At the DFT (r2SCAN) level, a (100)-oriented VAg2KO4 surface (I-42m, #121) (14.5 Å slab) shows a computed minimum direct band gap of 1.373 eV.

According to hybrid DFT (HSE06), RhKRb2Cl6 (P-3m1, #164) has a computed minimum direct band gap of 3.637 eV.

At the HISS level, a (010) slab of La2OS2 (film thickness ~8 Å, plane indexed on the ordered lattice, Se replacing the outermost S atoms) shows a computed minimum direct band gap of 2.841 eV.

At the hybrid DFT (HSE06) level, a (100)-oriented ZnSr2NAs surface (P21/m, #11) (6.5 Å slab) shows a computed minimum direct band gap of 0.908 eV.

At the hybrid DFT (HSE06) level, the (100) surface of MgHg2Se3 (Imm2) (6.5 Å film) shows a computed minimum direct band gap of 2.066 eV.

According to DFT-PBEsol, Bi2Se3 (R-3c) has a computed minimum direct band gap of 1.017 eV. In experiments on Bi2Se3 (tetradymite, R-3m), the band gap is 0.27 eV (298 K).

According to r²SCAN+D3(BJ), Hg2Cd3SeTe4 (Imm2, #44) has a computed minimum direct band gap of 0.411 eV.

At the HSEsol level, a (100)-oriented HgCuAgSiS4 surface (I-4, #82) (5.5 Å slab) shows a computed minimum direct band gap of 2.180 eV.

According to hybrid DFT (HSE06), BiCuSrSe3 (P21/m, #11) has a computed minimum direct band gap of 1.524 eV.

At the DFT (r2SCAN) level, a (001)-oriented gallium monophosphide surface (P42/mnm, #136) (7.7 Å slab) shows a computed minimum direct band gap of 1.897 eV. When bulk GaP (F-43m) is measured, the smallest direct gap is 2.88 eV (0 K, optical absorption).

At the hybrid DFT (HSE06) level, a (010)-oriented CdPbOCl2 surface (P21/c, #14) (12.0 Å slab) shows a computed minimum direct band gap of 4.564 eV.

At the HSEsol level, a (11-20)-oriented scandium sesquitelluride surface (R-3, #148) (3.5 Å slab) shows a computed minimum direct band gap of 1.586 eV.

According to r²SCAN+D3(BJ), GaInSSe (P3m1, #156) has a computed minimum direct band gap of 0.996 eV.

According to hybrid DFT (HSE06), Zn4CdMgO6 (C2/m, #12) has a computed minimum direct band gap of 2.681 eV.

According to N12-SX, a (11-20)-oriented CuBaSb surface (P63/mmc, #194) (6.8 Å slab) has a computed minimum direct band gap of 1.060 eV.

At the HISS level, a (001)-oriented GaYF6 surface (Fm-3m, #225) (16.2 Å slab) shows a computed minimum direct band gap of 8.473 eV.

At the HSE06+D3 level, HfTiS2Se2 (C2/m) shows a computed minimum direct band gap of 0.659 eV.

According to DFT (LDA), the (010) surface plane of brookite (titanium(IV) oxide) (13.8 Å slab) has a computed minimum direct band gap of 2.184 eV. Experimentally, bulk TiO2 (brookite, Pbca) has a band gap of 3.2 eV.

At the DFT (r2SCAN) level, a (100)-oriented zinc monoselenide surface (Pmmn, #59) (4.0 Å slab) shows a computed minimum direct band gap of 2.998 eV. In experiments on bulk ZnSe (F-43m), the band gap is 2.6 eV (0 K).

According to HSE12, a (010)-oriented HgMg2S3 surface (Fdd2, #43) (12.1 Å slab) has a computed minimum direct band gap of 3.415 eV.

At the WC level, the (100) surface of Hg5S3Se2 (C2) (18.9 Å film) shows a computed minimum direct band gap of 0.333 eV.

At the HSE03 level, the (100) surface of Ag2GaBO4 (I-4) (4.8 Å film) shows a computed minimum direct band gap of 2.811 eV.

According to r²SCAN+D3(BJ)-ATM, a (11-20)-oriented Zn2BaSb2 surface (P-3m1, #164) (4.5 Å slab) has a computed minimum direct band gap of 1.573 eV.

According to DFT (r2SCAN), InAl3As4 (P3m1) has a computed minimum direct band gap of 1.542 eV.